Calculated properties

At the ωB97M-V//r²SCAN+rVV10 level, the reaction O-H* + O-Zr(NMe2)3* → (O)2Zr(NMe2)2* + HNMe2 (later ligand exchange; following O-H* + Zr(NMe2)4 → O-Zr(NMe2)3* + HNMe2; the grafted Zr is bonded to two O of the surface) on hydroxylated HfO2 (monoclinic) (-111), 2.3 terminal + 2.3 bridging OH/nm^2 (1.31 nm² cell) (remark: r2SCAN+rVV10 missed its lab check on barriers; other bonds change too; the path ends above the lowest product, and the step's own rise may be far lower) shows an overall barrier height, largest energy difference between any state and a later, higher one, counting desorption of 2.17 eV.
At the RPBE on rescaled rev-vdW-DF2 geometries level, out-diffusion of S at the γ-TiAl(110) surface terminated by Al (indices of the four-atom cell, 1.5 S atoms/nm², from its most stable site 2.15 to 5 Å deep to that up to 2.15 Å deep) (remark: not checked against measurements; metastable, as a structure with a displaced host atom lies lower) shows an overall classical barrier height (ZPE excluded) of 1.70 eV.
According to RPBE on rescaled rev-vdW-DF2 geometries, hydrogen outdiffusion at the molybdenum (111) surface (1.9 H atoms/nm², from its most stable site 2.15 to 4.3 Å deep to that up to 2.15 Å deep) (remark: the same calculation in rev-vdW-DF2 missed its lab check) has an overall classical barrier height (ZPE excluded) of 0.25 eV.
According to rev-vdW-DF2//r²SCAN+rVV10, the reaction O-H* + O-Ti(OiPr)3* → (O)2Ti(OiPr)2* + iPrOH (later ligand exchange; following O-H* + Ti(OiPr)4 → O-Ti(OiPr)3* + iPrOH; the grafted Ti is bonded to two O and one OH of the surface) on non-crystalline Ta2O5 with 4.7 surface OH per nm² (1.27 nm² cell) (remark: r2SCAN+rVV10 missed its lab check on barriers; one patch of a glass that a learned potential made; the path ends above the lowest product, and the step's own rise may be far lower) has an overall barrier height, largest energy difference between any state and a later, higher one, counting desorption of 1.70 eV.
According to r²SCAN+rVV10 on rescaled rev-vdW-DF2 geometries, hydrogen outdiffusion at the palladium (111) surface (the most weakly bound atom of an adsorbed layer of 15.1 H atoms/nm² (9 per cell), with the others left on the surface, from its most stable site up to 2.15 Å deep to that on the surface) (remark: not checked against measurements) has an overall classical barrier height (ZPE excluded) of 0.10 eV.
At the rev-vdW-DF2//r²SCAN+rVV10 level, the etch step *Zn + *OH + HI(g) → *Zn-I + H2O(g) (HI turning OH into H2O) on hydroxylated wurtzite ZnO(0001) with 5.6 bridging OH per nm² (1.08 nm² cell) (remark: not checked against measurements; a better way to the gas may need less; no saddle was found; the polar slab has an unscreened field) shows an overall activation barrier including desorption (largest uphill energy difference from any state to a later one) of 1.02 eV.
At the RPBE on rescaled rev-vdW-DF2 geometries level, N ingress at the Si-terminated (10-12) face of NbSi2 (the most weakly bound atom of an adsorbed layer of 9.8 N atoms/nm² (10 per cell), with the others left on the surface, from its most stable site up to 2.15 Å deep to that 2.15 to 4.3 Å deep) (remark: not checked against measurements; the layer reconstructs the surface, and other reconstructions may be lower) shows an overall classical barrier height (ZPE excluded) of 1.87 eV.
According to RPBE//r²SCAN+rVV10, the ligand transfer Cl* + Htfac → tfac* + HCl (tfac = trifluoroacetylacetonate), which hands tfac to a top Cu atom (originally bonded to 3 Cl) on (110) surface of CuCl (1.60 nm² cell) (remark: r2SCAN+rVV10 missed its lab check on barriers; includes a rearrangement after desorption; no saddle was found; the whole slab distorted, so it may not be the real surface) has a maximum energy climb along the path through desorption, from any state to a later one of 1.97 eV.